Simulation summary

compound & space group & system & method & remark & result \\
\hline
InAl2As2Sb & Imm2 & +1.6% [010] uniaxial strain, lateral dimensions fixed & PBEsol & - & mean distance to the nearest neighbour 2.541 Å; shortest distance from As to its first shell of neighbours 2.480 Å; longest distance from As to its first shell of neighbours 2.660 Å \\
cerium antimonide & Fm-3m & biaxially strained by -1% in the (001) plane & PBEsol & doubtful & density of states within about 0.2 eV of the Fermi level 3.148 states/eV per atom; spin polarisation near the Fermi level 83.47 % \\
manganese difluoride & - & 2D sheet & PBEsol+U & - & net magnetic moment 1.67 μB per atom \\
WMoCo6 & P-6m2 & at 20 GPa & LAK & doubtful & net magnetic moment 0.49 μB per atom \\